First-principles data

LAK on r2SCAN geometries gives a Zn atom (bonded to 4 O; 3.67 Å from the defect) at an O vacancy (charge 0; the missing O was bonded to 4 Zn; nearest metals Zn at 1.6 Å, Zn at 1.7 Å, Zn at 1.8 Å, Zn at 2.5 Å and In at 3.0 Å) in amorphous indium-zinc oxide (1:5 In:Zn) (remark: such values missed their lab check; a learned potential made the glass; it may ionize in a larger cell) a quadrupole coupling C_Q of ⁶⁷Zn of 14.9 MHz.

r2SCAN predicts that a Zn atom (bonded to 4 O; 2.41 Å from the defect) at interstitial H (charge -1; as a hydroxyl; nearest metals Ga at 2.4 Å, Zn at 2.4 Å, Ga at 2.5 Å, Ga at 2.5 Å and In at 2.8 Å) in non-crystalline In–Ga–Zn oxide with [In]:[Ga]:[Zn] = 1:4:1 (remark: such values missed their lab check; a learned potential made the glass; metals trap two of the electrons, and in HSE06 such forms are almost never as stable as charge +1; the sign means little, as η is near 1) has a quadrupole coupling C_Q of ⁶⁷Zn of -8.1 MHz and a field-gradient asymmetry η of 0.92.

LAK on r2SCAN geometries predicts that a Zn atom (bonded to 4 O; 3.25 Å from the defect) at an O vacancy with one H 2.3 Å away (charge -1; as H on metal; the missing O was bonded to 2 In and 1 Zn; the metals nearest to the vacant site are In at 1.6 Å, In at 1.8 Å, Zn at 2.3 Å, Zn at 2.8 Å and Zn at 3.3 Å) in non-crystalline In–Ga–Zn oxide with [In]:[Ga]:[Zn] = 2:1:2 (remark: such values missed their lab check; a learned potential made the glass; metals trap two of the electrons, and in HSE06 such forms are almost never as stable as charge +1; the sign means little, as η is near 1) has a quadrupole coupling C_Q of ⁶⁷Zn of 19.3 MHz.

r2SCAN gives a Zn atom (bonded to 4 O; to 5 O without the defect; 2.86 Å from the defect) at interstitial H (charge -1; as H on metal; nearest metals Ga at 1.6 Å, In at 2.1 Å, Zn at 2.9 Å, Zn at 3.4 Å and Zn at 3.4 Å) in non-crystalline In–Ga–Zn oxide with [In]:[Ga]:[Zn] = 1:2:1 (remark: such values missed their lab check; a learned potential made the glass; usually not the lowest form at this charge; includes a lasting rearrangement of the glass) a quadrupole coupling C_Q of ⁶⁷Zn of -14.1 MHz and a field-gradient asymmetry η of 0.40.